[r²SCAN molecular dynamics] InGaAs2, recoiling As atom, CuAu-ordered zinc blende, PKA bonded to 2 Ga and 2 In, 144-atom supercell, 0 K, recoil along [0.53 -1 -0.79], 57° from the nearest bond direction, impact parameter 1.5 Å to the In atom 4.7 Å ahead, single trajectory at E_PKA = 11.9 eV: closest approach between any gallium atom and any indium atom in the cell = 2.61 Å, d_min(In–In) reached in the cell = 3.18 Å